First-principles data

bulk Janus 3R-MoSSe / rev-vdW-DF2 / computed minimum direct band gap: 1.606 eV
lutetium(III) fluoride (LuF3) in P-3c1, #165 / PBEsol / computed minimum direct band gap: 7.557 eV
yttrium aluminum nitride (YAl2N3) in Cmc2_1, #36 / HSE06 / computed minimum direct band gap: 3.654 eV
lithium zinc phosphide (LiZnP) in F-43m, #216, (110) surface plane, 14.2 Å film / PBE+D3(BJ) / computed minimum direct band gap: 1.340 eV